Computed values

formula, space group, case, theory, computed band gap [eV]
Li2BrCl, R-3m, -, HSE06@PBE, 6.27
Pb2SnTiO6, P4mm, "-4.5% (001) biaxial strain, out-of-plane dimension fixed", PBE, 2.21
CdZnS2, P3m1, (0001)-plane biaxial strain: -2.4%, HSE06, 2.38
CaMg2Sb2, P-3m1, "[1-100] axis strained by +2.4%, remaining dimensions unchanged", GW (G0W0@PBE), 1.40